Relaxed structures from a DFT study of P on Se's site next to a vacancy of W in WSe2 (P63/mmc); 2H polytype, at the measured lattice

They can include metastable forms, forms that only their symmetry keeps from distorting, and reference structures, such as a clean host or a free molecule. Many lattices were held, and may come from another functional. Learned potentials proposed many of the starting structures, and made any amorphous part.

A supercell with the defect (1 P, 79 Se and 39 W atoms, charge -2, net moment 1 μB), relaxed in r2SCAN:
119
Lattice="6.564 -11.3692 0 3.282 0 12.96 -11.487 -8.5269 0" pbc="T T T"
Se -3.286 -18.952 1.564
Se -4.93 -16.106 1.57
Se -1.649 -16.105 1.573
Se -6.576 -13.262 1.571
Se -3.292 -13.261 1.574
Se -0.008 -13.263 1.575
Se 3.281 -13.265 1.57
Se -8.212 -10.423 1.565
Se -4.934 -10.419 1.577
Se -1.65 -10.421 1.577
Se 1.635 -10.424 1.574
Se 4.921 -10.431 1.566
Se -6.572 -7.581 1.574
Se -3.29 -7.58 1.578
Se -0.007 -7.582 1.575
Se 3.278 -7.581 1.573
Se -4.929 -4.738 1.573
Se -1.645 -4.741 1.569
Se 1.634 -4.74 1.565
Se -0.008 -1.899 1.562
W -4.926 -18.004 3.235
W -1.649 -18.002 3.239
W -6.57 -15.156 3.239
W -3.29 -15.157 3.239
W -0.007 -15.159 3.24
W -8.214 -12.317 3.241
W -4.935 -12.315 3.24
W -1.65 -12.317 3.243
W 1.637 -12.318 3.239
W 4.923 -12.321 3.241
W -9.852 -9.478 3.23
W -6.575 -9.474 3.244
W -3.292 -9.476 3.245
W -0.006 -9.477 3.242
W 3.28 -9.479 3.236
W -4.933 -6.633 3.242
W -1.647 -6.633 3.242
W 1.636 -6.633 3.239
W -3.286 -3.792 3.238
W -0.004 -3.792 3.236
Se -3.288 -18.956 4.905
Se -4.929 -16.108 4.903
Se -1.649 -16.105 4.906
Se -6.575 -13.263 4.912
Se -3.296 -13.263 4.909
Se -0.006 -13.265 4.907
Se 3.279 -13.267 4.905
Se -8.217 -10.421 4.911
Se -4.937 -10.422 4.915
Se -1.649 -10.424 4.91
Se 1.639 -10.424 4.907
Se 4.922 -10.423 4.903
Se -6.574 -7.58 4.912
Se -3.291 -7.58 4.911
Se -0.005 -7.582 4.908
Se 3.279 -7.582 4.904
Se -4.929 -4.737 4.907
Se -1.644 -4.738 4.907
Se 1.636 -4.739 4.908
Se 0.003 -1.897 4.907
Se -1.608 -17.943 8.011
Se 4.925 -12.308 8.011
Se 6.586 -9.493 8.031
Se -6.506 -9.392 8.045
Se -3.242 -9.448 8.048
Se 1.642 -6.713 8.04
Se 4.934 -6.687 8.049
Se -4.874 -6.581 8.047
Se -3.296 -15.134 8.068
Se 0.013 -15.132 8.062
Se 3.31 -15.14 8.061
Se -5.003 -12.268 8.107
Se -1.66 -12.311 8.06
Se 1.647 -12.321 8.06
Se 0.012 -9.496 8.057
Se 3.304 -9.504 8.064
Se -1.616 -6.626 8.056
Se 3.267 -3.914 8.051
Se 0.035 -3.807 8.052
Se 1.915 -1.096 8.452
W -1.631 -16.087 9.72
W 1.673 -16.074 9.725
W -3.308 -13.236 9.727
W -0.004 -13.247 9.728
W 3.307 -13.246 9.725
W 4.961 -10.455 9.717
W -1.626 -10.423 9.728
W 1.652 -10.439 9.727
W -4.911 -10.299 9.717
W 8.268 -10.294 9.706
W -3.249 -7.562 9.721
W 0.006 -7.612 9.727
W 3.293 -7.616 9.725
W 6.565 -7.612 9.723
W -6.543 -7.48 9.697
W 1.642 -4.85 9.708
W 4.862 -4.826 9.73
W -1.612 -4.736 9.723
W -0.097 -1.915 9.707
P 1.943 -1.102 10.763
Se -6.612 -9.44 11.272
Se 3.261 -3.863 11.344
Se -1.606 -17.975 11.406
Se -3.292 -15.141 11.38
Se 0.01 -15.141 11.388
Se 3.313 -15.144 11.39
Se -4.997 -12.266 11.351
Se -1.66 -12.312 11.394
Se 1.65 -12.322 11.395
Se 4.952 -12.312 11.423
Se 0.013 -9.494 11.398
Se 3.31 -9.508 11.383
Se 6.603 -9.512 11.399
Se -3.254 -9.448 11.398
Se 1.646 -6.695 11.403
Se 4.935 -6.692 11.404
Se -4.895 -6.6 11.386
Se -1.618 -6.624 11.394
Se 0.054 -3.789 11.376

A supercell with the defect (1 P, 47 Se and 23 W atoms, charge -2, net moment 1 μB), relaxed in r2SCAN:
71
Lattice="-9.846 5.6846 0 -9.846 -5.6846 0 3.282 0 12.96" pbc="T T T"
Se -8.188 -4.744 1.56
Se -13.117 -1.899 1.57
Se -9.832 -1.9 1.566
Se -6.552 -1.9 1.567
Se -3.261 -1.896 1.564
Se -14.754 0.942 1.566
Se -11.473 0.941 1.562
Se -8.194 0.947 1.559
Se -4.911 0.947 1.568
Se -1.628 0.938 1.563
Se -9.835 3.786 1.558
Se -6.552 3.785 1.561
W -9.829 -3.798 3.232
W -6.548 -3.796 3.235
W -14.755 -0.952 3.239
W -11.474 -0.952 3.235
W -1.621 -0.951 3.239
W -8.19 -0.947 3.233
W -4.907 -0.95 3.231
W -13.113 1.891 3.233
W -9.829 1.891 3.23
W -6.551 1.891 3.237
W -3.266 1.892 3.234
W -8.189 4.731 3.227
Se -8.19 -4.75 4.903
Se -13.116 -1.899 4.91
Se -9.832 -1.901 4.898
Se -6.549 -1.899 4.901
Se -3.269 -1.899 4.9
Se -14.753 0.942 4.907
Se -11.471 0.943 4.902
Se -8.192 0.943 4.906
Se -4.911 0.944 4.906
Se -1.626 0.946 4.902
Se -9.825 3.786 4.904
Se -6.553 3.786 4.908
Se -9.886 -3.795 8.023
Se -6.543 -3.809 8.043
Se -8.211 -1.017 8.044
Se -11.448 -0.929 8.035
Se -1.675 -0.91 8.004
Se -4.927 -0.979 8.055
Se -14.721 -0.906 8.057
Se -6.583 1.803 8.056
Se -13.078 1.925 8.052
Se -9.804 1.896 8.07
Se -3.335 1.93 8.092
Se -7.97 4.599 8.493
W -8.239 -4.606 9.717
W -9.861 -1.919 9.725
W -6.564 -1.933 9.724
W -3.267 -1.876 9.724
W -13.091 -1.809 9.716
W -8.188 0.836 9.719
W -11.456 0.943 9.721
W -4.963 0.896 9.722
W -1.658 0.945 9.718
W -14.712 0.985 9.711
W -9.999 3.805 9.715
P -8.012 4.621 10.818
Se -14.798 -0.939 11.299
Se -6.591 1.854 11.346
Se -9.877 -3.805 11.417
Se -6.544 -3.83 11.392
Se -8.208 -1.008 11.404
Se -4.928 -0.975 11.395
Se -11.459 -0.928 11.41
Se -1.659 -0.913 11.435
Se -13.087 1.915 11.388
Se -9.795 1.909 11.368
Se -3.333 1.933 11.35

A supercell with the defect (1 P, 79 Se and 39 W atoms, charge -2, net moment 1 μB), relaxed in PBEsol:
119
Lattice="6.564 -11.3692 0 3.282 0 12.96 -11.487 -8.5269 0" pbc="T T T"
Se -3.293 -18.955 1.562
Se -4.935 -16.11 1.568
Se -1.654 -16.108 1.57
Se -6.58 -13.266 1.567
Se -3.296 -13.265 1.571
Se -0.012 -13.267 1.573
Se 3.274 -13.269 1.575
Se -8.218 -10.424 1.561
Se -4.938 -10.422 1.571
Se -1.655 -10.425 1.573
Se 1.63 -10.428 1.573
Se 4.913 -10.432 1.571
Se -6.577 -7.583 1.57
Se -3.297 -7.583 1.574
Se -0.013 -7.585 1.571
Se 3.271 -7.585 1.57
Se -4.935 -4.742 1.571
Se -1.651 -4.741 1.567
Se 1.625 -4.742 1.561
Se -0.015 -1.901 1.566
W -4.932 -18.006 3.239
W -1.653 -18.005 3.24
W -6.575 -15.159 3.239
W -3.295 -15.16 3.24
W -0.012 -15.163 3.242
W -8.219 -12.32 3.239
W -4.939 -12.318 3.238
W -1.655 -12.32 3.244
W 1.631 -12.321 3.244
W 4.916 -12.323 3.247
W -9.857 -9.48 3.233
W -6.579 -9.477 3.243
W -3.298 -9.479 3.244
W -0.011 -9.48 3.243
W 3.273 -9.48 3.24
W -4.939 -6.636 3.244
W -1.653 -6.635 3.241
W 1.63 -6.635 3.239
W -3.292 -3.796 3.243
W -0.01 -3.796 3.239
Se -3.292 -18.958 4.91
Se -4.935 -16.109 4.91
Se -1.655 -16.11 4.912
Se -6.581 -13.265 4.915
Se -3.301 -13.266 4.913
Se -0.013 -13.269 4.914
Se 3.272 -13.27 4.915
Se -8.219 -10.426 4.912
Se -4.942 -10.425 4.919
Se -1.655 -10.427 4.914
Se 1.632 -10.425 4.914
Se 4.916 -10.424 4.913
Se -6.579 -7.586 4.918
Se -3.295 -7.585 4.915
Se -0.01 -7.583 4.912
Se 3.273 -7.583 4.91
Se -4.936 -4.742 4.914
Se -1.65 -4.742 4.914
Se 1.634 -4.742 4.914
Se -0.002 -1.902 4.913
Se -1.611 -17.945 8.022
Se 4.938 -12.314 8.012
Se 6.579 -9.482 8.018
Se -6.512 -9.395 8.04
Se 1.646 -6.707 8.033
Se -4.862 -6.577 8.036
Se 0.011 -3.819 8.028
Se -3.292 -15.138 8.07
Se 0.015 -15.135 8.063
Se 3.31 -15.14 8.06
Se -4.987 -12.278 8.112
Se -1.654 -12.315 8.067
Se 1.65 -12.321 8.058
Se -3.255 -9.458 8.057
Se 0.014 -9.496 8.055
Se 3.311 -9.503 8.067
Se 4.93 -6.659 8.053
Se -1.616 -6.634 8.057
Se 3.259 -3.855 8.069
Se 1.888 -1.073 8.338
W -1.627 -16.086 9.727
W 1.675 -16.077 9.729
W 0.006 -13.251 9.734
W -3.302 -13.244 9.739
W 3.31 -13.242 9.724
W 4.978 -10.455 9.718
W -1.62 -10.421 9.734
W 1.654 -10.44 9.729
W -4.906 -10.338 9.736
W 8.246 -10.311 9.699
W -3.255 -7.562 9.725
W 0.016 -7.614 9.728
W 3.295 -7.607 9.725
W 6.564 -7.609 9.725
W -6.512 -7.491 9.688
W 1.626 -4.829 9.693
W 4.876 -4.801 9.749
W -1.611 -4.741 9.725
W -0.072 -1.953 9.701
P 2.101 -1.205 10.595
Se -6.62 -9.441 11.266
Se 3.251 -3.803 11.317
Se -1.6 -17.996 11.39
Se -3.289 -15.152 11.391
Se 0.015 -15.145 11.399
Se 3.316 -15.143 11.393
Se -4.972 -12.279 11.386
Se -1.647 -12.313 11.403
Se 1.66 -12.322 11.402
Se 4.973 -12.324 11.411
Se -3.252 -9.45 11.403
Se 0.021 -9.491 11.407
Se 3.319 -9.507 11.382
Se 6.607 -9.51 11.405
Se 1.652 -6.675 11.402
Se 4.933 -6.683 11.41
Se -4.89 -6.602 11.397
Se -1.614 -6.631 11.397
Se 0.052 -3.804 11.385

A supercell with the defect (1 P, 79 Se and 39 W atoms, charge -2, net moment 1 μB), relaxed in RPBE:
119
Lattice="6.564 -11.3692 0 3.282 0 12.96 -11.487 -8.5269 0" pbc="T T T"
Se -3.287 -18.956 1.541
Se -4.931 -16.107 1.549
Se -1.652 -16.11 1.549
Se -6.577 -13.264 1.549
Se -3.294 -13.265 1.55
Se -0.009 -13.267 1.548
Se 3.284 -13.267 1.543
Se -8.215 -10.424 1.543
Se 1.637 -10.426 1.547
Se 4.921 -10.433 1.543
Se -6.575 -7.585 1.549
Se -0.006 -7.584 1.548
Se 3.277 -7.583 1.549
Se -4.93 -4.741 1.546
Se -1.643 -4.742 1.542
Se 1.632 -4.74 1.54
Se -0.008 -1.899 1.538
Se -4.937 -10.424 1.552
Se -1.651 -10.424 1.55
Se -3.293 -7.583 1.551
W -4.927 -18.006 3.237
W -1.649 -18.005 3.24
W -6.571 -15.158 3.24
W -3.29 -15.159 3.24
W -0.008 -15.162 3.237
W -8.215 -12.32 3.243
W -4.935 -12.318 3.241
W -1.65 -12.319 3.24
W 1.638 -12.321 3.235
W 4.923 -12.323 3.241
W -9.853 -9.48 3.234
W -6.575 -9.477 3.245
W -3.293 -9.479 3.242
W -0.005 -9.479 3.238
W 3.28 -9.481 3.235
W -4.934 -6.636 3.24
W -1.647 -6.635 3.237
W 1.635 -6.634 3.238
W -3.286 -3.795 3.234
W -0.005 -3.794 3.235
Se -3.289 -18.958 4.933
Se -4.929 -16.11 4.93
Se -1.648 -16.107 4.931
Se -6.576 -13.266 4.939
Se -3.294 -13.264 4.934
Se -0.005 -13.267 4.927
Se 3.278 -13.271 4.926
Se -8.217 -10.425 4.938
Se -4.935 -10.423 4.94
Se -1.648 -10.425 4.931
Se 1.638 -10.428 4.927
Se 4.921 -10.426 4.928
Se -6.572 -7.583 4.937
Se -3.289 -7.582 4.931
Se -0.006 -7.585 4.928
Se 3.277 -7.585 4.928
Se -4.929 -4.739 4.928
Se -1.646 -4.741 4.927
Se 1.635 -4.742 4.934
Se 0.001 -1.901 4.933
Se -1.613 -17.936 7.987
Se -3.296 -15.133 8.045
Se 0.012 -15.131 8.039
Se 3.308 -15.14 8.041
Se -1.657 -12.31 8.039
Se 1.652 -12.32 8.038
Se 4.938 -12.308 7.991
Se -3.253 -9.452 8.028
Se 0.011 -9.495 8.035
Se 3.308 -9.503 8.044
Se 6.586 -9.491 8.009
Se -6.52 -9.394 8.019
Se 1.645 -6.708 8.015
Se 4.931 -6.677 8.028
Se -4.877 -6.583 8.02
Se -1.619 -6.628 8.036
Se 3.265 -3.889 8.037
Se 0.027 -3.809 8.023
Se -4.995 -12.272 8.081
Se 1.937 -1.098 8.426
W -1.631 -16.083 9.723
W 1.67 -16.077 9.727
W -3.306 -13.236 9.729
W 0 -13.247 9.73
W 3.314 -13.243 9.727
W 4.968 -10.454 9.722
W -1.629 -10.421 9.73
W 1.653 -10.436 9.728
W -4.921 -10.314 9.717
W 8.271 -10.29 9.71
W -3.257 -7.564 9.722
W 0.008 -7.61 9.727
W 3.293 -7.611 9.726
W 6.563 -7.609 9.726
W -6.546 -7.476 9.694
W 1.634 -4.84 9.704
W 4.869 -4.813 9.733
W -1.613 -4.737 9.726
W -0.084 -1.928 9.712
P 1.999 -1.126 10.75
Se -6.654 -9.452 11.272
Se -1.603 -17.972 11.434
Se -3.292 -15.14 11.406
Se 0.011 -15.14 11.414
Se 3.311 -15.144 11.414
Se -4.988 -12.268 11.383
Se -1.655 -12.31 11.419
Se 1.656 -12.321 11.419
Se 4.964 -12.314 11.447
Se -3.266 -9.452 11.42
Se 0.012 -9.492 11.423
Se 3.313 -9.505 11.407
Se 6.606 -9.508 11.428
Se 1.648 -6.685 11.427
Se 4.933 -6.682 11.43
Se -4.9 -6.605 11.412
Se -1.621 -6.627 11.417
Se 0.052 -3.792 11.407
Se 3.254 -3.833 11.353
